* GaIn2La6 (No. 189): r²SCAN mean Bader charge on lanthanum atoms 0.93 e, mean Bader charge on indium atoms -1.82 e, mean Bader charge on gallium atoms -1.94 e
* Ca2NiSi2 (C2/m): r²SCAN λ at the reflectance dip 690 nm, minimum reflectance of the dip 41 %
* AlTeS2 (No. 166): r²SCAN electron occupation of the 3p subshell per aluminum atom 1.7, electron occupation of the 5s subshell per tellurium atom 2.0, occupied Te 5s band centre relative to EF -11.33 eV, electron occupation of the 5p subshell per tellurium atom 3.8, occupied Te 5p band centre relative to EF -3.22 eV, electron occupation of the 3p subshell per sulfur atom 4.6
* ZnK2GeF6 (No. 148): HSE06 computed Eg^dir 5.52 eV, computed energy gap including spin-orbit interaction 4.84 eV
* InAuS2 (No. 4): r²SCAN+rVV10 splitting of the top two valence bands 1.04 eV
* La3ScMg4 (P4/mmm): r²SCAN ε2^inter(3 eV) 8.8, ε2^inter(5 eV) 4.3
* InIrY2C (No. 123): r²SCAN optical absorption per unit volume of a small spherical particle in water between 400 and 700 nm 18 μm²/μm³, optical absorption per unit volume of a small spherical particle in water between 700 and 1350 nm 8.5 μm²/μm³
* Ga4InAg3Sr2 (No. 115): r²SCAN density of states at the Fermi energy 0.42 per eV per atom